An O atom (bonded to 2 In and 2 Ga; 2.48 Å from the defect) at an O vacancy (charge +2; the missing O was bonded to 1 In and 2 Ga; nearest metals Ga at 2.3 Å, Ga at 2.3 Å, Ga at 2.6 Å, Ga at 2.8 Å and In at 3.1 Å) in amorphous indium-gallium oxide (1:1 In:Ga) was studied in LAK on r²SCAN geometries (remark: such values missed their lab check; a learned potential made the glass), where its oxygen-17 quadrupolar coupling C_Q equals 4.09 MHz. An O atom (bonded to 1 In, 1 Ga and 1 Zn; 3.43 Å from the defect) at an O vacancy holding one H (charge -1; as H on metal; the missing O was bonded to 1 In, 1 Ga and 2 Zn; nearest metals Ga at 1.9 Å, Zn at 2.1 Å, In at 2.3 Å, Ga at 2.4 Å and Zn at 2.5 Å) in a-InGaZnO4 obtained at a quenching rate of 270 K ps⁻¹ was studied in LAK on r²SCAN geometries (remark: such values missed their lab check; a learned potential made the glass; metals trap two of the electrons, and in HSE06 such forms are almost never as stable as charge +1), where its oxygen-17 quadrupolar coupling C_Q equals 4.87 MHz. An O atom (bonded to 2 In, 1 Ga and 1 Zn; 2.77 Å from the defect) at an O vacancy (charge 0; the missing O was bonded to 3 In and 1 Ga; nearest metals Ga at 1.6 Å, In at 1.8 Å, In at 2.4 Å, In at 2.7 Å and In at 3.4 Å) in amorphous mixed oxide of indium, gallium and zinc in the atomic proportions 3:1:1 was studied in LAK on r²SCAN geometries (remark: such values missed their lab check; a learned potential made the glass), where its oxygen-17 quadrupolar coupling C_Q equals 1.17 MHz. An O atom (bonded to 4 In at 2.11 to 2.32 Å) in amorphous mixed oxide of indium, gallium and zinc in the atomic proportions 10:1:1 (quenched, defect-free, sample ID 1) was studied in r²SCAN with semicore states (remark: such values missed their lab check; a learned potential made the glass), where its oxygen-17 quadrupolar coupling C_Q equals 1.80 MHz.